Computed values

| compound | symmetry | theory | remark | formation enthalpy [eV per atom] |
|---|---|---|---|---|
| NbPt₂ | No. 71 | LDA | doubtful: it includes the strain energy of another functional's geometry | -0.75 |
| CdMg3S2Se2 | Cmm2 | PET-OMat-S (machine-learned potential) | - | -1.15 |
| In5Ga3P3Sb5 | Pm | PBEsol | - | -0.09 |
| MgPb | No. 166 | PET-OMat-S (machine-learned potential) | - | -0.03 |